Computed values

At the PET-OMat-S (machine-learned potential) level, GeC<sub>7</sub> [P-43m] shows an energy of mixing from C and Ge in the Fd-3m structure of 689.3 meV/atom.